DFT results

[r²SCAN] orthorhombic Cu4Cs5O9 [Immm, no. 71]: net magnetic moment μ = 0.0 Bohr magnetons per atom
[r²SCAN] hexagonal PbCdNa [P-62m, no. 189]: net magnetic moment μ = 0.0 Bohr magnetons per atom
[GGA-PBEsol] tetragonal PbBaLi2F6 [I4mm, no. 107]: net magnetic moment μ = 0.0 Bohr magnetons per atom
[r²SCAN] tetragonal BeAs2 [I41/amd, no. 141]: net magnetic moment μ = 0.0 Bohr magnetons per atom
[r2SCAN+rVV10] monoclinic Rb2GeS3 [C2/m, no. 12]: net magnetic moment μ = 0.0 Bohr magnetons per atom
[r²SCAN] trigonal FeCaLiF6 [P312, no. 149] (remark: the magnetic order is undecided): net magnetic moment μ = 0.0 Bohr magnetons per atom
[r²SCAN] full-Heusler BiTlLi2: net magnetic moment μ = 0.0 Bohr magnetons per atom
[r²SCAN] tetragonal BaO2 [I4/mmm, no. 139]: net magnetic moment μ = 0.0 Bohr magnetons per atom
[r²SCAN] rhombohedral Nb4YC5 [R-3m, no. 166]: net magnetic moment μ = 0.0 Bohr magnetons per atom
[r²SCAN] monoclinic MoLiO2 [C2/m, no. 12]: net magnetic moment μ = 0.0 Bohr magnetons per atom
[r2SCAN+U] tetragonal VNbCrO6 [P42nm, no. 102]: net magnetic moment μ = 0.4 Bohr magnetons per atom
[r2SCAN+rVV10] cubic CoAgRb2Cl6 [Fm-3m, no. 225] (remark: the magnetic order is undecided): net magnetic moment μ = 0.0 Bohr magnetons per atom